Computed values

thermal ALD of CoSi2 on Si-terminated CoSi2(111) using Co(CO)3(NO), Si2Cl6 and H2 in sequence, doses: 10 Pa for 2 s then 100 Pa for 10 s then 100 Pa for 10 s, with 5 s purges by a mean-field microkinetic model on r2SCAN+rVV10//rev-vdW-DF2 (worse than guessing on published processes) (remark: this model missed its lab check; the model has no sink for the precursor's carbon, so any that stays limits growth; no growth of CoSi2, with solid Si3N4 favoured; that may be false, as this functional puts deposition too far uphill) → net growth per cycle (GPC) of Co at 200 °C 0.00 atoms/nm², net growth per cycle (GPC) of Si at 200 °C 0.00 atoms/nm²
thermal-mode ALD of CoSi, step 1 Co(CH2CHCH2)(CO)3, step 2 SiH4, step 3 H2, on the CoSi(100) growth surface with both Co and Si in the terminating layer, doses: 10 Pa for 2 s then 100 Pa for 10 s then 100 Pa for 10 s, with 5 s purges by a mean-field microkinetic model on optB88-vdW//rev-vdW-DF2 (worse than guessing on published processes) (remark: this model missed its lab check; growth from the precursor alone may be false; the model has no sink for the precursor's carbon, so any that stays limits growth; unlimited, CVD-like growth from an endless supply of gas, off the film's composition, with solid C favoured) → net growth per cycle (GPC) of Co at 400 °C 740 atoms/nm², net growth per cycle (GPC) of Si at 400 °C 1500 atoms/nm²